| crystal | system | functional | remark | adsorption energy (negative if bound) [eV] |
|---|---|---|---|---|
| O3/a-Al2O3 with 7.2 surface OH groups per nm² | coverage 0.90 per nm², intact | r2SCAN+rVV10 | not checked against measurements; one small patch, and a learned potential made the glass; the surface is metastable, as it has a lower form | -0.63 |
| SOCl2 adsorbed on silanol-terminated α-cristobalite SiO2(101), 4.9 single (non-geminal) silanols per nm² | coverage 0.61 per nm², intact | HSE06-D3//r2SCAN+rVV10 | the same calculation in r2SCAN+rVV10 missed its lab check | -0.58 |
| CF3COOH/Si(100)-(2×1)-H (one H bonded to each dimer atom) | coverage 0.85 per nm², intact | RPBE-D3//r2SCAN+rVV10 | not checked against measurements; at best metastable, as a reacted form is lower in r2SCAN+rVV10 | -0.23 |